r2SCAN gives CsYZr2O6 (Cm) a ρ_calc of 4.07 g cm⁻³ and a cohesive energy E_c of 6.70 eV atom⁻¹.